Calculated properties

1. MgCdZn₃Se₅ (space group No. 44), (1 0 0) facet, 8.2 Å film: BLYP (remark: doubtful: it includes the strain energy of another functional's geometry) specific surface energy 0.29 J m⁻²